DFT results

Q: What does DFT-r2SCAN give for an interstitial H atom next to a lattice vacancy in diamond cubic silicon (total magnetic moment 1 μB for q = 0 and 2 μB for q = -1) (remark: the spin is unsure; the carrier changes its orbital on the way; such barriers missed their lab check, and real ones can be far lower)?
A: The electron capture barrier from Marcus theory (initial charge state 0) is 0.00 eV and the hole capture barrier from Marcus theory (initial charge state -1) is 0.19 eV.

Q: What does DD-r²SCAN give for an O monovacancy next to Zr on the Hf site in monoclinic hafnia [P2_1/c] (3-fold Hf-coordinated O site, mean distance 2.08 Å, total magnetic moment 0 μB for q = +2 and 1 μB for q = +1) (remark: such barriers missed their lab check, and real ones can be far lower)?
A: The electron capture barrier from Marcus theory (initial charge state +2) is 0.36 eV.